First-principles data

clean (111) surface of copper, reaction [C4H10O3P]* + Ru(tmm)(CO)3 → [C4H10O3P]Ru(tmm)(CO)2* + CO (Ru(tmm)(CO)3 = tricarbonyl(trimethylenemethane)ruthenium) at a full inhibitor layer of butylphosphonic acid (bound by BuPO3H2 → PC4H10O3* + ½ H2; 5.4 per nm²), 1.48 nm² cell
functional: r²SCAN+rVV10
remark: not checked against measurements; from a constrained structure, not a true saddle
apparent activation energy relative to the separated reactants: 5.45 eV
energy barrier with respect to the adsorbed state: 5.83 eV

reaction CH2C(C)CH2* → CH2C(C)CH* + H* on Al-terminated RuAl(100) precovered with 1.9 tmm per nm², 1.07 nm² cell, tmm: trimethylenemethane
functional: RPBE//rev-vdW-DF2
E_TS − E_IS, with the adsorbed reactant as initial state: 1.91 eV
reverse reaction barrier with respect to separately adsorbed products: 0.45 eV
change in transition-state energy from the clean surface, with both energies relative to the gas: 0.22 eV

a-SiO2 slab with 4.1 surface OH per nm², reaction O-H* + MoOF4 → O-MoOF3* + HF at a full inhibitor layer of (dimethylamino)trimethylsilane (bound by SiMe3(NMe2) + H* → SiC3H9* + C2H7N; 2.8 per nm²), 1.45 nm² cell, gas at 10 Pa
functional: transition-state theory on HSE06-D3(BJ)//r²SCAN+rVV10
remark: not checked against measurements; an unconfirmed saddle; one patch of a glass that a learned potential made; the slab has a lower form; with estimated vibrations
log10 of the rate constant from the adsorbed state in s⁻¹ at 400 °C: -1.3

amorphous-phase InGaZnO4, O atom (bonded to 1 Ga and 3 Zn at 1.81 to 2.17 Å), defect-free, quenched sample 4
functional: r²SCAN with semicore states
remark: such values missed their lab check; a learned potential made the glass
¹⁷O NMR quadrupolar coupling parameter C_Q: 2.28 MHz

porous organosilicate glass (SiCOH) with two methyl groups to three Si (modelled as Si27C18O45H54), reaction Si-O + HBr → Si-Br + H-O of one molecule with one Si-O bond, at one 1.62 Å bond picked as typical, with the attacked Si bonded to 3 O and 1 C, and the leaving O to 2 Si at an angle of 141° to the bond
functional: transition-state theory on r²SCAN+rVV10
remark: not checked against measurements; the glass is a bond-switching model; may be several orders of magnitude too high; rough, as the saddle's unstable mode wasn't resolved; no tunnelling or back reaction
intrinsic rate constant at 25 °C with the molecule in place at the bond (log10 of the value in s⁻¹): -13.8
log₁₀ of the pseudo-first-order rate constant per bond in s⁻¹, in equilibrium with gas at 1 bar and 25 °C: -15.7

free-standing (100) slab of polar orthorhombic (Pca21) Hf0.5Zr0.5O2 with 4 cation layers, polar axis c, Hf and Zr in alternate planes, in-plane lattice relaxed, with areas as cut, bare, faces named by its polarization as cut
functional: r²SCAN+rVV10
remark: this method missed its lab check; the film left that phase as it relaxed, and what it became depends on the search
cation layer 1–2 spacing change vs. bulk (layer 1 at the positive polar face): -6.6 %
cation layer 2–3 spacing change vs. bulk (layer 1 at the positive polar face): 5.4 %
cation layer 3–4 spacing change vs. bulk (layer 1 at the positive polar face): -6.6 %

CCHCHCHC(ads) → CHCHC(ads) + CHC(ads) on Rh(211)
functional: optB88-vdW//rev-vdW-DF2
remark: not checked against measurements
energy of reaction with all species adsorbed separately: -0.01 eV

monoclinic (P21/c) ZrO2 with Y on 6.25% of the cation sites and Ta on 6.25% of the cation sites, clamped to the polar phase's (001) plane at 0% biaxial strain, in its own lowest orientation, one quasi-random Zr28Y2Ta2O64 cell
functional: r²SCAN+rVV10
remark: not checked against measurements
mean static k value at fixed strain: 20.2
out-of-plane static dielectric constant (constant strain, long axis parallel to the film normal, twofold axis perpendicular to it): 16.6
mean high-frequency relative permittivity: 4.91
lowest principal clamped static permittivity ε^S: 16.3
intermediate principal low-frequency dielectric constant at constant strain, ionic plus electronic: 21.7
highest principal static relative permittivity at constant strain: 22.5

gaseous [Be(OtBu)2]2
functional: PBE0-D3(BJ)
molecular dipole: 0.67 D
ε_HOMO: -7.01 eV
computed HOMO–LUMO gap: 6.70 eV
ZPE correction to the electronic energy: 1342.4 kJ/mol
S°(298 K): 762 J/(mol K)
strongest IR band position (harmonic): 1302 cm-1

gaseous ZrCl(OH), name: chloro(hydroxo)zirconium
functional: binary-encounter-Bethe (BEB) theory on Hartree-Fock orbitals with an ωB97M-V threshold
remark: not checked against measurements; its ionization threshold is unsure; Hartree-Fock's electronic state may differ from DFT's; a ground state's spin is unsure
total electron ionization cross section at 50 eV: 9.64 Å²
total electron ionization cross section at 70 eV: 9.97 Å²
total electron ionization cross section at 100 eV: 9.59 Å²
total electron ionization cross section at 200 eV: 7.54 Å²
total electron ionization cross section at 500 eV: 4.42 Å²
total electron ionization cross section at 1000 eV: 2.68 Å²

[Fe(CH2N4)(OH)(H2O)4]²⁺ in aqueous solution, octahedral, sextet, ligand bound by 1 ring N, protonated at ring N; ligand, in any protonation state: tetrazolate
functional: B3LYP-D4/C-PCM with no outer waters
highest normal-mode frequency (harmonic): 3812 cm-1

alpha-aluminium trifluoride (No. 167), interstitial O
functional: r²SCAN with HSE06 band edges
remark: a lower state may be missing; the host's gap may be too narrow
(+/0) CTL above the VBM: 1.97 eV
(+/0) CTL below the CBM: 8.55 eV
(0/-) CTL above the VBM: 6.03 eV
(0/-) CTL below the CBM: 4.49 eV

pristine Si(100) in the p(2×2) buckled-dimer reconstruction after an uptake of 0.8 HBr nm⁻², recoil ejection of Br from the surface, kick along the outward normal to the Br atom, which has 1 Br-Si bond to the surface and is outermost, 1.18 nm² cell at 0 K, one trajectory after a recoil of 4.988 eV
functional: r²SCAN molecular dynamics
highest force resisting the escape of Br from the surface: 2.24 eV/Å
vertical distance risen by Br at the point of strongest force: 0.75 angstrom
exit angle relative to the surface normal as the bromine breaks free: 19 °
lateral translational energy of Br upon detachment from the surface: 0.08 eV
kinetic energy E_k of the slab as the bromine atom comes free of the surface: 0.23 eV
maximum substrate atom displacement at the moment of Br escape: 0.49 angstrom

amorphous WO3 with an OH density of 4.1 nm⁻², as a model of native W oxide, reaction Hf(NMe2)4 → HfC8H24N4(H2)* (in which the surface's O-H bond parts, with what it took from the surface in brackets; Hf(NMe2)4 = tetrakis(dimethylamido)hafnium) at a full inhibitor layer of (dimethylamino)trimethylsilane (bound by SiMe3(NMe2) + H* → SiC3H9* + C2H7N; 2.7 per nm²), less one molecule per cell,, 1.46 nm² cell
functional: r²SCAN+rVV10
remark: not checked against measurements; an unconfirmed saddle; one patch of a glass that a learned potential made
apparent activation energy relative to the separated reactants: -0.06 eV
energy barrier with respect to the adsorbed state: 0.70 eV

gas-phase reaction [TaF5]2 → 2 TaF5
functional: r²SCAN-D4//PBE0-D3(BJ)
remark: not checked against measurements
dissociation enthalpy (T = 298 K): 100.7 kJ/mol

Si(001)/SiO2 interface, Si dangling bond (backed by three Si, a model of the Pb1 centre) with B in place of the Si near the interface, 0.7 Å into the Si from interface 2
functional: HSE06
remark: one site in one model
net spin magnetic moment in charge state 0: 0.00 μB
nearest-neighbor distance of the B atom, to Si, charge state 0: 2.028 angstrom
IAO charge on the boron atom (q = 0): -0.50 e